[DFT (r2SCAN)] Sc₂Co₃Si (#194): bulk modulus = 137 GPa
[DFT (r2SCAN)] UCo2Sn (Fm-3m): bulk modulus = 134 GPa